LAK run on A15 Mo3Si (Pm-3n) finished: density of states within about 0.2 eV of the Fermi level = 0.473 states/eV per atom
GFN1-xTB (tight binding) run on NbWMoSe6 (Cm, #8) finished: density of states within about 0.2 eV of the Fermi level = 0.799 states/eV per atom
r2SCAN run on IrNi5 (P-62m, #189), at 16 GPa finished: density of states within about 0.2 eV of the Fermi level = 1.153 states/eV per atom, spin polarisation near the Fermi level = -70.74 %, largest spin moment on one atom = 0.831 μB
r2SCAN run on YRu (Pm-3m, #221), -2.25% uniaxial strain along [111] finished: density of states within about 0.2 eV of the Fermi level = 0.659 states/eV per atom, mean Fermi velocity = 6.905 10⁵ m/s, energy relative to the unstrained cell = 2.825 meV/atom, uniaxial stress, positive in tension = -2.304 GPa
rev-vdW-DF2 run on PdO2F5 (P1, #1), +2.4% uniaxial strain along [001], other dimensions held (remark: doubtful: this method may have relaxed the cell to another structure than the given one) finished: density of states within about 0.2 eV of the Fermi level = 0.788 states/eV per atom, energy relative to the unstrained cell = 1.426 meV/atom, uniaxial stress, positive in tension = 0.949 GPa
LDA (VWN) run on AuCuZn4 (C2/m, #12) finished: density of states within about 0.2 eV of the Fermi level = 0.212 states/eV per atom
PBEsol run on Co2Cu3In5 (P3m1, #156) finished: density of states within about 0.2 eV of the Fermi level = 0.579 states/eV per atom, spin polarisation near the Fermi level = -28.28 %, largest spin moment on one atom = 0.979 μB
r2SCAN run on Co4Cu3 (I4/mmm, #139), on the lattice of Co4Pt3 finished: density of states within about 0.2 eV of the Fermi level = 0.716 states/eV per atom, spin polarisation near the Fermi level = -61.40 %, shear modulus (Hill average) = 46.31 GPa, Young's modulus (Hill average) = 117.0 GPa, elastic constant C11 = 143.1 GPa, elastic constant C12 = 34.55 GPa
HISS run on α-Co (P63/mmc, #194), -2.4% uniaxial strain along [1-100], other dimensions held finished: density of states within about 0.2 eV of the Fermi level = 0.471 states/eV per atom, spin polarisation near the Fermi level = -58.78 %, largest spin moment on one atom = 2.085 μB [experimental value: unstrained Co (P63/mmc): ordered moment = 1.72 μB (for Co, 0 K, neutron diffraction)]
HSE06 run on Cu4NiSn (C2, #5) finished: density of states within about 0.2 eV of the Fermi level = 0.250 states/eV per atom
r2SCAN run on Nb2TaMo6 (C2/m, #12), -3% uniaxial strain along [100] finished: density of states within about 0.2 eV of the Fermi level = 0.482 states/eV per atom, energy relative to the unstrained cell = 11.96 meV/atom, uniaxial stress, positive in tension = -7.889 GPa
PBEsol run on NbGaO2 (R-3m, #166) finished: density of states within about 0.2 eV of the Fermi level = 0.356 states/eV per atom, mean Fermi velocity = 5.594 10⁵ m/s
LDA run on V7Mo2 (C2/m, #12), at 4 GPa finished: density of states within about 0.2 eV of the Fermi level = 1.336 states/eV per atom
r2SCAN+D3(BJ)-ATM run on MgZrZn (P4/nmm) finished: density of states within about 0.2 eV of the Fermi level = 0.513 states/eV per atom
HSEsol run on Zr2S3Se (Fmm2), at 12 GPa finished: density of states within about 0.2 eV of the Fermi level = 0.322 states/eV per atom
r2SCAN+SOC run on Zn2RhAl3 (R-3m, #166), at 10 GPa finished: density of states within about 0.2 eV of the Fermi level = 0.252 states/eV per atom
SCAN run on HfTi5Si4 (P4/m, #83) finished: density of states within about 0.2 eV of the Fermi level = 0.753 states/eV per atom
HSE06 run on AlTi4W5 (P4/mmm) finished: density of states within about 0.2 eV of the Fermi level = 0.798 states/eV per atom, elastic constant C12 = 136.2 GPa, elastic constant C44 = 42.42 GPa
TPSS run on Al4NSb3 (Cm) finished: density of states within about 0.2 eV of the Fermi level = 0.124 states/eV per atom
LAK run on TiGe2 (P6222) finished: density of states within about 0.2 eV of the Fermi level = 0.422 states/eV per atom
LDA run on Fe5SnAl4 (P4/mmm, #123) finished: density of states within about 0.2 eV of the Fermi level = 1.047 states/eV per atom, spin polarisation near the Fermi level = -52.77 %, largest spin moment on one atom = 0.710 μB
HSE06 run on Ti2NiCd5 (I4/mmm, #139) finished: density of states within about 0.2 eV of the Fermi level = 0.552 states/eV per atom
TM run on Pb3Hg2S4Te (R3m), at 4 GPa finished: density of states within about 0.2 eV of the Fermi level = 0.070 states/eV per atom
r2SCAN run on CrTi2NbN4 (R3m) finished: density of states within about 0.2 eV of the Fermi level = 0.392 states/eV per atom, spin polarisation near the Fermi level = 4.09 %, largest spin moment on one atom = 2.666 μB